[DFT-r2SCAN] RuFe2Mn3As3 (Amm2) (remark: doubtful: it includes the strain energy of another functional's geometry): ΔH_mix relative to MnFeAs (P-62m) and MnRuAs (P-62m) = 2.824 meV/atom